Simulation summary

A Sr_Ge center in α-Ge was studied in DD-RSH-CAM, where its dNN(Sr–Ge) at q = 0 equals 2.81 Å, its Sr displacement from the ideal lattice site, charge state 0 equals 1.38 Å, its dNN(Sr–Ge) at q = -1 equals 2.82 Å, its Sr displacement from the ideal lattice site, charge state -1 equals 1.35 Å, its dNN(Sr–Ge) at q = -2 equals 2.86 Å and its Sr displacement from the ideal lattice site, charge state -2 equals 1.29 Å.